DFT results

1. Ir₂TiY₂ (space group C2/c, No. 15): r2SCAN meta-GGA imaginary part of the interband dielectric function at 3 eV 16, imaginary part of the interband dielectric function at 5 eV 9.1